According to HSEsol, HfFeIr2Co2Ga2 (space group P-4m2) has a net magnetic moment μ of 0.75 μB per atom.